Formula; System; Theory; Remark; ΔE_ads before reaction (negative if bound) [eV]; Energy change of reaction, separated reactants to products after desorption [eV]; Reaction energy from the separated reactants to the adsorbed products, before desorption [eV]; ΔE_des of the gaseous product [eV]
Si(111) terminated with one H per outermost Si atom; etch step (*Si)SiH3 + HF(g) → *SiH + SiH3F(g) (HF breaking the last Si-Si back bond), surface unit cell of 1.15 nm²; ωB97M-V//r2SCAN+rVV10 with a CCSD(T) cluster correction; not checked against measurements; -0.11; -0.95; -1.08; 0.12